crystal, case, method, remark, result
cod adsorbed on Rh(211), "cod: 1,5-cyclooctadiene", optB88-vdW//rev-vdW-DF2, the same calculation in rev-vdW-DF2 missed its lab check, adsorption energy (negative if bound) -2.69 eV; formation energy (against CH4(g) and H2(g)) 5.43 eV
gas-phase reaction AlH2(hfac) → Al(hfac) + H2, hfac: hexafluoroacetylacetonate, rev-vdW-DF2//PBE0-D3(BJ), not checked against measurements, reaction enthalpy at 298 K 114.5 kJ/mol
a-Ga-Zn-O (cation ratio Ga:Zn = 1:1), "O atom (bonded to 2 Ga and 1 Zn; 2.66 Å from the defect) at an O vacancy holding two H (charge +2; as one H on metal and a hydroxyl; the missing O was bonded to 2 Ga and 2 Zn; nearest metals Ga at 1.8 Å, Zn at 2.6 Å, Zn at 2.9 Å, Ga at 3.0 Å and Zn at 3.1 Å)", r2SCAN, such values missed their lab check; a learned potential made the glass, quadrupole coupling C_Q of ¹⁷O 6.16 MHz; field-gradient asymmetry η 0.51
substitutional Mo at a site 1.5 Å below the W(100) surface, -, r²SCAN+rVV10 on rescaled rev-vdW-DF2 geometries, the same calculation in rev-vdW-DF2 missed its lab check on pure metals, "substitution energy (Mo taken from solid Mo, W returned to solid W) -0.04 eV; segregation energy (from the like site 4.6 Å deep, negative if this site is favored) 0.00 eV"